Calculated properties

| Crystal | Case | Method | Remark | Transition level above valence band of 4H-SiC (+1/-1) [eV] | Transition level below conduction band of 4H-SiC (+1/-1) [eV] | Transition level above valence band of amorphous SiO2 (+1/-1) [eV] | Transition level below conduction band of amorphous SiO2 (+1/-1) [eV] |
|---|---|---|---|---|---|---|---|
| interstitial H near the polar-face SiO2/4H-SiC interfaces, model 3 | 5.0 Å inside the a-SiO2 layer from interface 1, the (0001) Si face of 4H-SiC, 1 O bonding in the +1 charge state, 1 Si in the -1 charge state | hybrid DFT (HSE06) | one site in one model; this method missed its lab check | 2.06 | 1.07 | 4.73 | 2.74 |